Calculated properties

compound & space group & case & method & remark & result & measured \\
\hline
Ga3VO7 & R3m & (02-21)-oriented surface & r²SCAN & may be polar & E_surf 1.21 J/m^2 & - \\
GeRuO4 & P21/c & - & r²SCAN & - & highest magnetic moment on any atom 0.90 Bohr magnetons; net magnetization 0.00 T & - \\
FeGaAl & Cm & - & r²SCAN & - & magnetic moment per atom 0.00 μB per atom & - \\
Zn2O & I-4m2 & - & r²SCAN & - & volumetric mass density 5.34 g/cm3; atomisation energy per atom 2.74 eV per atom; density of states at the Fermi level 0.059 per eV per atom & - \\
Mg2MnRuN4 & P21/m & - & r²SCAN & - & decomposition energy (negative if stable) 37 meV per atom; atomisation energy per atom 4.60 eV per atom & - \\
BaCdSbCl & P4/nmm & (103)-oriented surface & r²SCAN & - & E_surf 0.39 J/m^2 & - \\
Mn3Pd2Zn & C2/m & - & r²SCAN & - & ΔHf -0.36 eV per atom & - \\
YCoC2 & Amm2 & (100)-oriented surface, no spin & r²SCAN & - & work function φ 2.28 eV & - \\
Bi2Ti2O7 & Fd-3m & - & r2SCANh & - & calculated band gap Eg 3.78 eV & band gap = 2.9 eV (powder) \\
CoHfO3 & P63mc & - & r2SCAN+U & - & calculated band gap Eg 3.14 eV & - \\
Ba2NiIrO6 & Fm-3m & - & r2SCAN+U & - & magnetic moment per atom 0.00 μB per atom & - \\
FeBeSi & I4mm & - & r²SCAN & - & shear modulus 189.5 GPa; Young's modulus 440 GPa & - \\